TaMo3Ge7Si (Pm) by HSEsol => density of states within about 0.4 eV of the Fermi level 0.175 states/eV per atom
tetragonal CaGa3Ir (#107), neutral missing Ga atom (v_Ga) (8-fold site), 25-atom cell by r²SCAN => density of states within about 0.4 eV of the Fermi level 0.460 states/eV per atom
Nb2Sn3S10 (C2/m) by r2SCAN+D3(BJ) => calculated smallest direct gap 0.323 eV
SrHfP2 (R3m), Te substituting for P (6-fold site), 1 in 14 by r2SCAN+SOC => density of states within about 0.4 eV of the Fermi level 0.190 states/eV per atom
tetragonal BaPPd (#109) by MACE-MPA-0 (machine-learned potential) => bulk modulus 63 GPa
orthorhombic CrRh5V2 (#38) by SevenNet-l3i5 (machine-learned potential) (remark: not the ground state) => volume 13.7 Å³/atom
trigonal Hf2Nb2S10Zr (#156), neutral missing S atom (v_S) (site 9 of 10), 45-atom cell by r2SCAN+D3(BJ) => mean outward shift of the defect site's first shell of neighbours 0.391 Å, largest shift of a host atom 0.423 Å
tetragonal Ge3Pd4SiSr2 (#115) by vdW-DF2 => density of states within about 0.4 eV of the Fermi level 0.514 states/eV per atom
tetragonal AuBr4Cl2CuRb2 (#139) by PET-MAD-S 1.6 (machine-learned potential) => energy of formation -1.22 eV/atom
Mg3ZnO4 (P-43m), P substituting for O, 1 in 16 by r²SCAN => lattice constant a 4.626 Å, mean distance from the doped site to its 4 nearest neighbours 2.362 Å, change in volume per atom 4.707 %
Ca3STe2 (P-3m1), neutral Li interstitial, 24-atom cell, from the pure elements by r²SCAN => defect formation energy 0.75 eV
spinel Ga2O4Zn, substitutional Rh impurity at the Zn site (Rh_Zn), 25% Rh by r2SCAN+rVV10 => net spin moment of the cell 3 μB, largest spin moment on one atom 2.317 μB